DFT (r2SCAN) predicts that the (11-21) hexagonal Co6Si2B surface (P-62m) has a r²SCAN adsorption energy E_ads of molecularly adsorbed H2O of -0.60 eV. r2SCAN+rVV10 predicts that Th (Fm-3m) (no spin) has an E_form of 0.00 eV atom⁻¹. DFT (r2SCAN) gives monoclinic Ca2Ge3O8 (C2/m) a self-trapped hole (STH) level above Ev of 2.05 eV and a self-trapping energy for holes of 0.81 eV. DFT (r2SCAN) gives trigonal CsRe(PO4)2 (P-3) (remark: the magnetic order is undecided) a largest atomic magnetic moment of 0.93 μB, a net magnetization of 0.00 T and an energy of the lowest non-ferromagnetic order relative to the ferromagnetic state of -1 meV per magnetic atom. DFT (r2SCAN) predicts that 10H-ZnS (P63mc) has an E_form of -0.98 eV atom⁻¹. Experimentally, ZnS (phase not stated) has a formation enthalpy of -206 kJ/mol, or -1.068 eV/atom (298 K). DFT (r2SCAN) predicts that rhombohedral BiGaO3 (R3c) has an atomic volume of 12.2 Å³ per atom. DFT (r2SCAN) predicts that the (1 0 0) orthorhombic Fe5Co6Ge surface (Immm) has a surface energy σ of 2.45 J/m2. hybrid DFT (HSE06) gives monoclinic GeSeS (P21/c) a calculated smallest direct band-gap energy Eg,dir of 2.95 eV.